r2SCAN+D4 predicts that GeAsSe (space group Pnna, No. 52) has a theoretical density of 4.83 g/cm3 and a signed distance to the hull of all other phases (positive above) of -23 meV atom⁻¹. Measurements on it find a density of 5.03 g/cm³ (X-ray density, X-ray diffraction). DFT (r2SCAN) predicts that GdAg2 (space group I4/mmm) has a theoretical density of 9.49 g/cm3, a signed distance to the hull of all other phases (positive above) of -24 meV atom⁻¹, a cohesive energy (E<sub>coh</sub>) of 3.50 eV/atom and a N(E<sub>F</sub>) of 0.36 per eV per atom. r2SCAN+U predicts that ZnNi<sub>9</sub>O<sub>10</sub> (space group P-1, No. 2) has a theoretical density of 6.80 g/cm3 and a signed distance to the hull of all other phases (positive above) of 13 meV atom⁻¹. DFT (r2SCAN) gives Ag<sub>6</sub>SiO<sub>4</sub>(SO<sub>4</sub>) (space group I4<sub>1</sub>/amd, No. 141) a theoretical density of 6.39 g/cm3, a signed distance to the hull of all other phases (positive above) of -13 meV atom⁻¹ and a cohesive energy (E<sub>coh</sub>) of 4.05 eV/atom. DFT (r2SCAN) predicts that LuFeAl (space group Amm2, No. 38) has a theoretical density of 8.22 g/cm3, a signed distance to the hull of all other phases (positive above) of 2 meV atom⁻¹, a cohesive energy (E<sub>coh</sub>) of 4.52 eV/atom and a N(E<sub>F</sub>) of 0.53 per eV per atom. DFT (r2SCAN) predicts that Ni<sub>5</sub>Pt<sub>6</sub> (space group P1, No. 1) has a theoretical density of 16.38 g/cm3, a signed distance to the hull of all other phases (positive above) of 48 meV atom⁻¹, a cohesive energy (E<sub>coh</sub>) of 5.30 eV/atom and a N(E<sub>F</sub>) of 0.79 per eV per atom. r2SCAN+rVV10 gives PdZnIn (space group Cmcm) a theoretical density of 9.34 g/cm3, a signed distance to the hull of all other phases (positive above) of 28 meV atom⁻¹, a cohesive energy (E<sub>coh</sub>) of 3.38 eV/atom and a N(E<sub>F</sub>) of 0.27 per eV per atom. DFT (r2SCAN) gives Y2Zr2N3 (space group Cm) a theoretical density of 6.23 g/cm3, a signed distance to the hull of all other phases (positive above) of 64 meV atom⁻¹, a cohesive energy (E<sub>coh</sub>) of 6.51 eV/atom and a N(E<sub>F</sub>) of 0.34 per eV per atom.